crystal; space group; system; method; remark; result
A-La2O3; -; pair made of an interstitial H atom and substitutional Zr on the La site, charge 0, on the O site with 4 La at 2.37 to 2.45 Å, atom: Zr with 6 O at 2.10 to 2.20 Å, part of the defect; PBEsol ΔSCF on r2SCAN geometries; such values missed their lab check, which had only other elements; Zr 3d core-level shift with respect to Zr_La in the +1 charge state -0.18 eV
ZrSiO4; I41/amd; pair made of substitutional P on the Si site and substitutional N on the O site, charge -1, spin 1/2, about C1 symmetry, nucleus: O with 1 Si at 1.61 Å and 2 Zr at 2.19 to 2.20 Å, 2.2 Å from the atom with the most spin; PBEsol on HSE06 geometries; this charge is never the stable one; "isotropic hyperfine interaction with the oxygen-17 nucleus 5.23 MHz; ¹⁷O dipolar hyperfine coupling T (A∥ = a_iso + 2T) -0.66 MHz; atomic spin population (Voronoi partitioning) 0.023 electrons"
P21/c ZrO2 co-doped with 3.12% La on the cation sublattice and 1.56% H on the anion sublattice; -; fully relaxed, single Zr31LaO63H SQS; r2SCAN+rVV10; not checked against measurements; relative energy (polar Pca2_1 phase = 0) -21.2 meV per formula unit
β-Si3N4; P63/m; interstitial Zn atom, neutral defects, 1 × 10²⁰ cm⁻³, directionally averaged; r2SCAN + T-matrix and Boltzmann transport; "this method missed its lab check; this method makes the pure crystal's conductivity far too high; rough, as an atom is too loosely held to be harmonic"; excess thermal resistivity at room temperature 3.7 m K/kW
rhombohedral Bi2Te3; -; substitutional Sr on the Bi site, chemical potentials referenced to the elemental phases; rev-vdW-DF2 with HSE06 band edges; not checked against measurements; "ΔH_f (E_F = E_VBM + E_g/2) -2.45 eV; equilibrium charge state for a mid-gap Fermi level -1 e"
reaction Ni(tmeda)Cl2* → Ni(CH3N(CH2)CH2CH2N(CH3)CH3)Cl2* + H* on Ni/Si-terminated NiSi(111) precovered with 2.6 H per nm²; -; 1.54 nm² cell, tmeda: tetramethylethylenediamine; r2SCAN+rVV10//rev-vdW-DF2; "the same calculation in rev-vdW-DF2 missed its lab check on clean surfaces' barriers; an adsorbed state may be short-lived; only an estimate, as no saddle converged; may be bound too weakly, as this method favours another spin"; activation energy from the adsorbed reactant 2.62 eV
2H-AlN; -; pair made of substitutional Sc on the Al site and substitutional Ca on the Al site, charge -1, atom: N with 2 Al at 1.82 Å, 1 Sc at 2.00 Å and 1 Ca at 2.20 Å, 2.0 Å from the defect; r2SCAN ΔSCF; such values missed their lab check; "N 1s BE shift vs. pristine crystal -1.63 eV; N 1s initial-state CLS vs. defect-free bulk -1.38 eV; screening contribution to the N 1s binding-energy shift with respect to the pristine crystal -0.25 eV"
Zn at an Mo site in a-MoN; -; mean of the per-site values; DFT (r2SCAN); a learned potential made the glass; "Zn Bader charge 0.84 e; volume assigned to zinc by Bader partitioning of the charge density 10.2 Å^3; magnetic moment of Zn 0 Bohr magnetons; NN distance around Zn 2.02 Å"
a free-standing (111) film of 6 cation layers cut from polar orthorhombic (Pca21) HfO2; -; polar axis c, with 1 × (OH⁻ added on the positive face and H⁺ added on the negative face), doped with 2 N for O and 1 O vacancy per 45 Å² cell, dopants in the outermost cation layer at the polarization's positive face; one-shot HSE06 on r2SCAN+rVV10 orbitals and geometries; "the same calculation in r2SCAN+rVV10 missed its lab check; includes a lasting rearrangement of the host; the doped film is only metastable with the dopants in the middle"; energy of segregation from the center of the slab (negative if exothermic) -1.128 eV per N
homogeneous gas reaction in which Co(CH2CHCH2)(CO)3 and BCl3 swap ligands to yield CoCl(CO)3 and BCl2CH2CHCH2; -; -; transition-state theory with Eckart tunneling on PW6B95-D3(BJ)//ωB97X-D3(BJ) (ωB97X-V for some structures); "not checked against measurements; part of the path wasn't followed, so the barrier may be higher; needs a change of spin, so may be far slower"; "log10 of the high-pressure-limit rate constant (cm³ molecule⁻¹ s⁻¹) for the singlet pathway at 100 °C -25.5; log10 of the high-pressure-limit rate constant (cm³ molecule⁻¹ s⁻¹) for the singlet pathway at 200 °C -23.3; log10 of the high-pressure-limit rate constant (cm³ molecule⁻¹ s⁻¹) for the singlet pathway at 300 °C -21.9; log10 of the high-pressure-limit rate constant (cm³ molecule⁻¹ s⁻¹) for the singlet pathway at 400 °C -20.9"
atomic Nb adsorbed on Si-terminated NbSi2(10-12) precovered with 15.6 Si per nm²; -; 1.53 nm² cell; rev-vdW-DF2; "the surface itself rearranges; the layer rearranges into a lower form than its reference; an adsorbed state may be short-lived; the layer has a lower arrangement that the search missed; the layer is metastable"; closest Nb(ads)–Si(surf) contact 2.48 Å
AlClI on the Al-terminated (110) surface of D0₂₃ ZrAl3; -; -; rev-vdW-DF2; -; "net Bader charge of the adsorbate -0.72 e; ΔΦ (after minus before adsorption) at one adsorbate per 1.47 nm² 0.19 eV; maximum harmonic vibrational wavenumber of the adsorbate 393 cm⁻¹"
diffusion of subsurface O toward the Si/Ti-terminated TiSi(210) surface; -; axes b < c < a, the most weakly bound atom of an adsorbed layer of 5.1 O atoms/nm² (5 per cell), with the others left on the surface, from its most stable site up to 2.15 Å deep to that on the surface; BEEF-vdW + harmonic transition-state theory on rescaled rev-vdW-DF2 geometries and vibrations; "not checked against measurements; the saddle leads to a state with a displaced host atom"; "base-10 logarithm of the rate constant in s⁻¹ at 200 °C 7.8; base-10 logarithm of the rate constant in s⁻¹ at 300 °C 8.7; base-10 logarithm of the rate constant in s⁻¹ at 400 °C 9.3"
a-In–Ga–Zn–O with cation ratio In:Ga:Zn = 1:3:2; -; "O atom (of a hydroxyl; neighbours Zn at 2.03 Å (which has 4 O), In at 2.22 Å (5 O), Ga at 2.27 Å (5 O); H at 0.975 Å; 0.98 Å from the defect) at interstitial H (charge +1; as a hydroxyl; nearest metals Zn at 2.2 Å, Zn at 2.4 Å, In at 2.6 Å, Zn at 2.6 Å and Ga at 2.9 Å), 1 eV broadening, energies calibrated against the measured ZnO peak"; r2SCAN with a full core hole; "not checked against measurements; a learned potential made the glass"; "O K-edge XANES peak height (absolute cross section, peak 1 of 2) 1.06 Mb; X-ray absorption cross-section σ at the 2nd of 2 O K-edge peaks 1.13 Mb"
InAl3As4; P-43m; Au on In's site, an ordered alloy; hybrid DFT (HSE06); "spin-orbit coupling matters here, and is left out; less sure for a partly filled d or f shell"; "charge-state transition level (−2/−1) referenced to the VBM 1.11 eV; charge-state transition level (−2/−1) under the CBM 1.04 eV"
a-Al2O3-coated a-InGaZnO4; -; "added F atom (bonded to 1 Ga at 2.04 Å, 1 Zn at 2.19 Å and 1 In at 2.32 Å; 6.3 Å into the amorphous InGaZnO4 from the interface) at an O vacancy with added F (charge +1; 6.3 Å into the amorphous InGaZnO4 from the interface) in a stack"; PBEsol ΔSCF on HSE06 geometries; "atoms' shifts narrowly missed their lab check; one small model of the interface"; F 1s core-level binding energy referenced to the a-InGaZnO4 VBM (calibrated against one experimental line) 683.61 eV
amorphous In-Ga-O with In:Ga = 1:2; -; "O atom (neighbours Ga at 1.82 Å (which has 4 O), In at 2.21 Å (7 O), In at 2.22 Å (5 O); 2.97 Å from the defect) at an O vacancy (charge 0; the missing O was bonded to 1 In and 2 Ga; nearest metals In at 1.7 Å, Ga at 1.8 Å, Ga at 2.8 Å, Ga at 3.1 Å and In at 3.3 Å), 1 eV broadening, energies calibrated against the measured ZnO peak"; r2SCAN with a full core hole; "such values missed their lab check; a learned potential made the glass; includes a lasting rearrangement of the glass"; "X-ray absorption peak energy E_p (O K edge, 5th of 6 peaks) 543.5 eV; X-ray absorption peak energy E_p (O K edge, 6th of 6 peaks) 545.5 eV"
TiC; Fm-3m; Ta on Ti's site; optB86b-vdW on r2SCAN geometries; not checked against measurements; dissolution energy of Ta with elemental bulk Ta and Ti as reference states -0.04 eV
[SiO2(C6H5O3)(OH)]²⁻ in aqueous solution; -; "tetrahedral, singlet, ligand bound by 1 phenolic O; ligand, in any protonation state: maltolate"; ωB97M-V/SMD//B3LYP-D4 with no outer waters; -; "WBI(Si–O), ligand phenolic group 0.51; Si–O(oxo) Wiberg bond order 1.02; WBI(Si–OH) 0.61"
gas-phase dissociative electron attachment e⁻ + BCl2(iPr-amd) → BCl(iPr-amd) + Cl⁻; -; iPr-amd: N,N'-diisopropylacetamidinato; PBE0-D3(BJ)//ωB97X-D3(BJ); not checked against measurements; 0 K thermochemical threshold energy 0.89 eV
free-standing HfO2 slab (parent phase: monoclinic P21/c, orientation: (001), cation layers: 6); -; (2×1) slab cell, clean, 1 La-for-Hf and 1 F-for-O substitutions per 53 Å² surface unit cell, dopants in the subsurface cation layer (second from the surface); r2SCAN+rVV10; "not checked against measurements; includes a lasting rearrangement of the host"; "average effective coordination number of La 6.2; average bond length around lanthanum 2.383 Å; average atoms-in-molecules (AIM) charge on lanthanum 2.18 e; ⟨N_cat⟩ of F 3; average bond length around fluorine 2.290 Å; average atoms-in-molecules (AIM) charge on fluorine -0.81 e"
Ru(0001) with a quarter monolayer of atomic oxygen adsorbed at hcp hollows in a (2×2) arrangement; -; C atom (bonded to 3 H and C) of intact adsorbed Si(nPr)(OMe)3, coverage 0.57 × 10¹⁴ cm⁻²; RPBE ΔSCF on r2SCAN+rVV10 geometries; not checked against measurements; core-level C 1s binding-energy shift (relative to C bonded to 3 H and C in gaseous Si(nPr)(OMe)3, after adding the adsorbate-free surface's work function) -0.76 eV
α-Al2O3; R-3c; pair made of substitutional La on the Al site and substitutional Ga on the Al site, defect charge of 0; DFT (r2SCAN); -; "Bader charge of one O atom 3.9 Å from the defect center (higher value of the 2 types at that distance) -1.61 e; Al Bader charge (one atom, 4.1 Å from the defect center) 2.52 e; Al Bader charge (one atom, 4.3 Å from the defect center) 2.52 e; O Bader charge (one atom, 4.3 Å from the defect center) -1.67 e"
CoH(PF3)4 adsorbed on the CH3-precovered (5.1 nm⁻²), Co/Si-terminated CoSi(100) surface; -; 1.56 nm² of surface per periodic cell; optB88-vdW//rev-vdW-DF2; "the same calculation in rev-vdW-DF2 missed its lab check on clean surfaces; it may split as it lands"; "adsorbate binding energy (negative = attractive) -0.64 eV; E_ads − E_ads(clean surface), positive if weaker 0.31 eV"
4H-SiC; P63mc; substitutional Sc on the C site, 4H, Sc displaced from the h C lattice site like an interstitial adjacent to a vacancy, +3 charge state, 2 unpaired electrons, no free-carrier scattering, defect density 1×10²⁰ /cm³, directional average; PBEsol (partly with r2SCAN force constants) + T-matrix and Boltzmann transport; "the same calculation in r2SCAN missed its lab check on dopants that give free carriers; leaves out scattering by the defect's spin or reorientation; from a small supercell, whose images affect the defect strongly"; κ_L (300 K, defect mass perturbation only) 270 W/m-K
near-interface N vacancy complexed with 2 H atoms at Si3N4/Si(001); -; 0.3 Å deep in a-Si3N4, measured from interface 1; hybrid DFT (HSE06); "one site in one model; a metastable level; the passivant doesn't stay bonded at the defect; a nearby site is lower; a lower state of another sort isn't counted; includes a wider rearrangement of the stack; this method missed its lab check"; 0/-1 trap level above the silicon valence band edge 0.12 eV
amorphous Ga-Zn oxide (Ga:Zn = 5:1); -; O atom (neighbours Ga at 1.83 Å (which has 4 O), Ga at 1.88 Å (5 O), Zn at 2.04 Å (5 O), Ga at 2.13 Å (5 O)), defect-free, quenched sample 6, 1 eV broadening, energy scale calibrated to ZnO's measured peak; r2SCAN with a full core hole; "such values missed their lab check; a learned potential made the glass"; "O K-edge absorption onset at a cross section of 0.25 Mb 533.19 eV; centroid energy of the O K-edge absorption spectrum between 528 and 548 eV 539.16 eV; energy position of peak 1 of 2 in the O K-edge X-ray absorption near-edge structure 535.1 eV; hν at the 2nd of 2 O K-edge absorption maxima 540.2 eV"
reaction Cu(P(CH3)3)(Cp)* → Cu(cyclo[CCHCHCHCH])(P(CH3)3)* + H* on Al-terminated θ-CuAl2(001) precovered with 6.0 C2H5 per nm²; -; 1.83 nm² of surface per periodic cell; rev-vdW-DF2; "this method missed its lab check on clean surfaces' barriers; the surface itself rearranges; it may split as it lands; the barrier may be too high, as the path starts above the reactants' lowest state; the layer rearranges into a higher form than its reference, and a lower one may exist; the search may have missed a lower arrangement of the layer"; activation energy from the adsorbed reactant 2.99 eV
Si0.5Ge0.5(100) with the buckled-dimer p(2×2) reconstruction, originally bare, with an adsorbed O density of 3.3 atoms nm⁻²; -; reaction 1/2 O2(g) → O(surface), simulation cell with a 1.23 nm² cross-section parallel to the surface; RPBE//r2SCAN+rVV10; "r2SCAN+rVV10 missed its lab check on metals; a rebuilt layer, which a real surface needn't reach; one random arrangement of the alloy"; "mean energy change of the reaction on going from zero to this coverage -3.29 eV; coverage-averaged reaction energy, 1.6 nm⁻² → this coverage -3.40 eV"
SiH3(NiPr2) adsorbed on α-cristobalite SiO2(101) with 4.9 F per nm²; -; coverage 0.61 per nm², intact; r2SCAN+rVV10; -; "net Bader charge of the adsorbate 0.04 e; vacuum energy level shift on adsorption -0.15 eV"
TaC; Fm-3m; free-standing 1.27 nm diameter [110] nanowire, 36 atoms per repeat, as Ta18C18; DFT (r2SCAN); magnetic here, unlike the bulk, perhaps spuriously; "mean change in bond length after relaxation, relative to the as-cut structure -1.5 %; greatest width of the nanowire between atomic centres 11.6 Å"
HfSiO4; I41/amd; interstitial Fe atom; r2SCAN with HSE06 band edges; a lower state may be missing; lowest stable defect charge state -2 e